Formula & Case & Theory & Remark & Result \\
\hline
oxygen vacancy near the a-Al$_{2}$O$_{3}$/a-InGa$_{3}$Zn$_{2}$O$_{8}$ interface & at a depth of 5.2 Å in amorphous Al$_{2}$O$_{3}$ from interface 1, 4-fold coordinated by Al & DFT-HSE06 & one site in one model; one charge is only metastable; a lower structure may be missing; this method missed its lab check & transition level above valence band of amorphous InGa3Zn2O8 (+2/+1) 3.66 eV; transition level below conduction band of amorphous InGa3Zn2O8 (+2/+1) -0.80 eV; transition level above valence band of amorphous Al2O3 (+2/+1) 3.31 eV; transition level below conduction band of amorphous Al2O3 (+2/+1) 2.13 eV; transition level above valence band of amorphous InGa3Zn2O8 (+2/0) 3.64 eV; transition level below conduction band of amorphous InGa3Zn2O8 (+2/0) -0.78 eV \\
B in place of one Mo atom 0.1 Å below the Mo/Si-terminated tetragonal MoSi2(110) surface & B relaxes off the site & BEEF-vdW on rescaled rev-vdW-DF2 geometries & the same calculation in rev-vdW-DF2 missed its lab check on pure metals; reference state: metastable, as the impurity lies lower away from the site & segregation energy (from the like site 4.6 Å deep, negative if this site is favored) -2.90 eV \\
hydroxylated (010)-oriented β-Ga$_{2}$O$_{3}$ surface with 5.8 × 10¹⁴ terminal and 5.8 × 10¹⁴ bridging OH per cm² & band of the O-H stretch of hydrogen-bonded OH bonded to Ga (2 modes per cell), 1.4 nm² per periodic cell & r²SCAN+rVV10 & not checked against measurements; noisy force constants & infrared intensity (per cell, field normal to the surface) 24 km/mol \\
gaseous MoBr2(CO)⁻ & quartet, anion of: dibromo(carbonyl)molybdenum & ωB97X-D3(BJ) & - & Mo-Br distance (center to ligand) 2.514 Å; Mo-C distance 1.906 Å; Br-Mo-Br angle 144 degrees; Br-Mo-C angle 108 degrees \\